First-principles data

At the r²SCAN level, GaFe₃N (Pm-3m, no. 221) shows an average volume per atom of 10.1 Å³/atom.

At the PBEsol level, Ga₂Ni₉Nb (P4/mmm, no. 123) (-1% biaxial strain in the (001) plane) shows an average volume per atom of 11.2 Å³/atom.

At the PBE level, Ni₅PtMn₆ (P2/m, no. 10) shows an average volume per atom of 12.9 Å³/atom.

At the PBEsol level, ordered SnS₀.₅Se₀.₅ (R-3m, no. 166) shows an average volume per atom of 24.9 Å³/atom.

According to PBE, ordered Sn₀.₅Ge₀.₅S₀.₅Se₀.₅ (R3m, no. 160) has an average volume per atom of 24.4 Å³/atom.

At the r²SCAN level, TaTiC₂ (R-3m, no. 166) shows an average volume per atom of 10.6 Å³/atom.

At the SevenNet-0+D3(BJ) (machine-learned potential) level, MgBaSe₂O₇ (Ama2, no. 40) shows an average volume per atom of 13.4 Å³/atom.

According to PET-OMat-S (machine-learned potential), Fe3Ni3Se4 (Cm) has an average volume per atom of 16.6 Å³/atom.

According to PET-MAD-S 1.6 (machine-learned potential), ordered Si₀.₅Ge₀.₁₂₅Sn₀.₃₇₅ (Cm, no. 8) (-1% uniaxial strain along [100]) has an average volume per atom of 25.5 Å³/atom.

According to PBEsol, AuCoMn₂ (P4/mmm, no. 123) (remark: not the ground state) has an average volume per atom of 13.6 Å³/atom.

At the PBE+D3 level, ordered In₂S₁.₅Te₁.₅ (Cm, no. 8) shows an average volume per atom of 28.2 Å³/atom.

At the PBE level, ordered Hf₀.₇₅Zr₀.₂₅O₂ (Pmm2, no. 25) (+0.8% biaxial strain in the (001) plane) shows an average volume per atom of 11.4 Å³/atom.